Computed values

formula & space group & functional & Hill-averaged shear modulus G$_{H}$ [GPa] & Young's modulus (Voigt–Reuss–Hill average) [GPa] & C$_{11}$ [GPa] & C$_{12}$ [GPa] & C$_{13}$ [GPa] & C$_{33}$ [GPa] \\
\hline
ordered MnAl$_{0.5}$Ga$_{0.5}$ & P4/mmm & SevenNet-0 (machine-learned potential) & 44.26 & 116.8 & 143.8 & 92.06 & 89.48 & 140.1 \\